Calculated properties

Crystal & Space group & Method & Mean interband ε2 from 800 to 2500 nm \\
\hline
monoclinic Sc$_{2}$Rh$_{2}$In$_{3}$ & C2/m, monoclinic & r2SCAN & 32 \\
monoclinic La$_{5}$Pd$_{5}$Pt$_{2}$ & C2/m, monoclinic & r2SCAN & 30 \\
monoclinic Y$_{6}$PtAs$_{2}$Se$_{3}$ & C2/m, monoclinic & r2SCAN & 18 \\
monoclinic Y$_{2}$Ru$_{2}$Sn & C2/c, monoclinic & r2SCAN & 34 \\
orthorhombic Mg$_{8}$Ga$_{3}$Ge$_{2}$ & Cmmm, orthorhombic & r2SCAN & 27 \\
orthorhombic Ti$_{4}$PtC$_{2}$ & Cmcm, orthorhombic & r2SCAN & 38 \\
trigonal Pd$_{2}$Ga$_{3}$ & P$\bar{3}$m1, trigonal & r2SCAN & 20 \\
CaBe2Ge2-type LaIr$_{2}$Si$_{2}$ & - & r2SCAN & 30 \\
TaSe & R-3m & r2SCAN+rVV10 & 6.8 \\
rhombohedral Ti$_{3}$N & R$\bar{3}$c, rhombohedral & r2SCAN & 31 \\
MnNiRh4Ga2 & P4/mmm & r2SCAN & 28 \\
tetragonal MoFe$_{2}$GaN & P4/mmm, tetragonal & r2SCAN & 29 \\